First-principles data

* tetragonal VHf2C3(110) surface [No. 139], 4.5 Å film: r2SCAN meta-GGA density of states within about 0.2 eV of the Fermi level 0.349 states/eV per atom
* tetragonal Zn2BaAsSb(100) surface [No. 129], 9.7 Å film: r2SCAN+SOC (remark: doubtful) density of states within about 0.2 eV of the Fermi level 0.300 states/eV per atom
* tetragonal InPd2Mg3(110) surface [No. 123], 6.6 Å film: GGA-PBEsol density of states within about 0.2 eV of the Fermi level 0.296 states/eV per atom
* tetragonal PdIr2Si2 [No. 127]: r2SCAN+SOC density of states within about 0.2 eV of the Fermi level 0.327 states/eV per atom
* tetragonal Ni6SbTe2(100) surface [No. 107], 3.8 Å film: HSE06 hybrid DFT density of states within about 0.2 eV of the Fermi level 0.584 states/eV per atom
* tetragonal Sc5Sb4S(100) surface [No. 139], 4.0 Å film: HSEsol density of states within about 0.2 eV of the Fermi level 0.291 states/eV per atom
* Ni2VGe, film, in (010) orientation,, about 8 Å thick (on the ordered crystal's own axes), with Pt for the outermost Ni: HSE06 hybrid DFT density of states within about 0.2 eV of the Fermi level 0.397 states/eV per atom
* tetragonal Cu2V(101) surface [No. 139], 9.8 Å film: HISS density of states within about 0.2 eV of the Fermi level 0.538 states/eV per atom
* rhombohedral BiSc2Se [No. 160]: MS-PBEl density of states within about 0.2 eV of the Fermi level 0.607 states/eV per atom, mean Fermi velocity 3.349 10⁵ m/s
* orthorhombic Co2Si(110) surface [No. 62], 8.8 Å film: r2SCAN meta-GGA density of states within about 0.2 eV of the Fermi level 0.552 states/eV per atom, spin polarisation near the Fermi level -22.67 %, largest spin moment on one atom 1.581 μB
* Pd8Nb, film, in (100) orientation,, about 8 Å thick ({110} on the underlying cubic axes), with Pt for the outermost Pd: r2SCAN meta-GGA density of states within about 0.2 eV of the Fermi level 1.178 states/eV per atom
* cubic AlWNbTi(110) surface [No. 216], 6.7 Å film: HSE06 hybrid DFT density of states within about 0.2 eV of the Fermi level 0.457 states/eV per atom
* rhombohedral ZnNiPd2Sc4(11-20) surface [No. 166], 6.9 Å film: HSE06 hybrid DFT density of states within about 0.2 eV of the Fermi level 0.521 states/eV per atom
* Sc2SiSe [R-3m], (11-20) surface, 7.6 Å film: GGA-PBEsol density of states within about 0.2 eV of the Fermi level 0.477 states/eV per atom
* MgPd2 [Pnma], (001) surface, 12.2 Å film: r2SCAN+SOC (remark: doubtful) density of states within about 0.2 eV of the Fermi level 0.447 states/eV per atom
* Pt6Cr2B, film, in (111) orientation,, about 14 Å thick (on the ordered crystal's own axes), with V for the outermost Cr: GGA-PBEsol density of states within about 0.2 eV of the Fermi level 0.888 states/eV per atom, spin polarisation near the Fermi level 80.87 %, largest spin moment on one atom 3.351 μB